First-principles data

Task: estimate the HSE result for Nb2MoAl (Pm-3m).
Answer: average DOS within approximately ±0.4 eV of the Fermi level 0.579 states/eV per atom

Task: estimate the HSE result for monoclinic In₇AlAs₂Sb₆ (#6) (on the lattice of Ga7AlAs2Sb6) (remark: doubtful: the cells may differ in a second way, such as a distortion that only some of them made, so their differences needn't come from the stated change).
Answer: theoretical energy gap 0.77 eV

Q: What does GGA-PBEsol give for CdZn2Te3 (P3m1)?
A: The theoretical direct band gap is 0.811 eV.

Q: What does GGA-PBEsol give for triclinic Hg₂GeSiAs₄ (#1)?
A: The cell volume per atom is 24.9 Å³/atom.